{"formula": "AlGa3Pt4", "sg": "#146", "xc": "DFT-r2SCAN", "electronic density of states at the Fermi level N(EF) [per eV per atom]": 0.20}
{"formula": "CaScIr", "sg": "P4/nmm", "xc": "DFT-r2SCAN", "electronic density of states at the Fermi level N(EF) [per eV per atom]": 0.33}
{"formula": "La3TiN4", "sg": "Pmn21", "xc": "DFT-r2SCAN", "electronic density of states at the Fermi level N(EF) [per eV per atom]": 0.20}
{"formula": "Ba2InSn7", "sg": "#115", "xc": "DFT-r2SCAN", "electronic density of states at the Fermi level N(EF) [per eV per atom]": 0.42}
{"formula": "Ge2LaNiPd", "sg": "#119", "xc": "DFT-r2SCAN", "electronic density of states at the Fermi level N(EF) [per eV per atom]": 0.63}
{"formula": "Al3Mn", "sg": "#136", "xc": "DFT-r2SCAN", "electronic density of states at the Fermi level N(EF) [per eV per atom]": 0.099}
{"formula": "FrPdPo", "sg": "#12", "xc": "r²SCAN+rVV10", "electronic density of states at the Fermi level N(EF) [per eV per atom]": 0.35}
{"formula": "SrPtSn2Ge", "sg": "I4mm", "xc": "DFT-r2SCAN", "electronic density of states at the Fermi level N(EF) [per eV per atom]": 0.26}
{"formula": "Ca2AlSn2", "sg": "C2/m", "xc": "DFT-r2SCAN", "electronic density of states at the Fermi level N(EF) [per eV per atom]": 0.30}
{"formula": "ScMg2Pt", "sg": "F-43m", "xc": "DFT-r2SCAN", "electronic density of states at the Fermi level N(EF) [per eV per atom]": 0.68}
{"formula": "HoRhZn", "sg": "#62", "xc": "DFT-r2SCAN", "electronic density of states at the Fermi level N(EF) [per eV per atom]": 0.44}
{"formula": "Ta2Ni3Si", "sg": "P63/mmc", "xc": "DFT-r2SCAN", "electronic density of states at the Fermi level N(EF) [per eV per atom]": 0.58}
{"formula": "Ba3O9Rh2Zr", "sg": "#194", "xc": "DFT-r2SCAN", "electronic density of states at the Fermi level N(EF) [per eV per atom]": 0.26}
{"formula": "Nb2Se6W", "sg": "#12", "xc": "r²SCAN+rVV10", "electronic density of states at the Fermi level N(EF) [per eV per atom]": 0.30}
{"formula": "WFeRuIr", "sg": "Pmmm", "xc": "DFT-r2SCAN", "electronic density of states at the Fermi level N(EF) [per eV per atom]": 0.60}
{"formula": "Mn7W(PO4)12", "sg": "P1", "xc": "r²SCAN+U", "electronic density of states at the Fermi level N(EF) [per eV per atom]": 0.23}